Calculated properties

| Compound | Symmetry | System | Functional | Remark | Energy per atom relative to the bulk crystal at 0 K [eV/atom] | Effective surface energy γ$_{eff}$ at 0 K (excess energy per nominal area) [J/m^2] |
|---|---|---|---|---|---|---|
| Au | Fm$\bar{3}$m | unsupported 3.1-nm-thick nanosheet with (111) faces, made, 13 atomic layers | PBEsol on rescaled r2SCAN geometries | not checked against measurements | 0.068 | 0.98 |
| NiAl | Pm$\bar{3}$m | freestanding NW (wire axis ∥ [110], D = 0.86 nm), 20 atoms per repeat, as Al10Ni10 | PBEsol on rescaled r2SCAN geometries | not checked against measurements | 0.817 | 2.40 |
| NbAs | I41md | free-standing 1.29 nm diameter [110] nanowire, 36 atoms per repeat, as Nb18As18 | r²SCAN | not checked against measurements; partly reconstructed from the ideal cut | 0.498 | 1.45 |
| Ta | Im$\bar{3}$m | unsupported 1.81-nm-thick nanosheet with (111) faces, made, 19 atomic layers | r²SCAN | not checked against measurements; magnetic here, unlike the bulk, perhaps spuriously | 0.364 | 2.92 |